Computed values

Formula	Case	Theory	Remark	Reaction energy (electronic) [eV]	Gibbs free energy change at 200 °C for gaseous reactants and products each at 1 bar [eV]	Gibbs free energy change at 300 °C for gaseous reactants and products each at 1 bar [eV]	Gibbs free energy change at 400 °C for gaseous reactants and products each at 1 bar [eV]
reaction 4/3 AlH3(N(CH3)3)(g) + MoCl4(g) → Mo(s) + 4/3 AlCl3(g) + 4/3 N(CH3)3(g) + 2 H2(g)	-	rev-vdW-DF2	this method missed its lab check, putting depositions too far uphill	-3.51	-4.86	-5.12	-5.38
the reaction Ru(acac)2(CO)2(g) → Ru(s) + 3 C2H2(g) + 6 CO(g) + 4 H2(g)	acac: acetylacetonate	optB88-vdW//rev-vdW-DF2	this method missed its lab check, putting depositions too far uphill	15.30	5.28	3.51	1.75